We ran hybrid DFT (HSE06) on Mg2SeS [R-3m] and found that its theoretical band gap is 2.91 eV.

We ran DFT-PBE on TiVMo [I4mm, tetragonal] and found that its volume per atom is 15.3 Å³/atom.

When Dy2SiTe [R-3m, rhombohedral] is calculated with DFT (r2SCAN), the ρ is 7.31 g/cm3, the decomposition energy ΔEd (compound minus competing phases) is 11 meV atom⁻¹ and the DOS at the Fermi level is 0.12 per eV per atom.

When Li2PbF6 [R-3] is calculated with r2SCAN+rVV10, the volume per atom is 12.0 Å³/atom.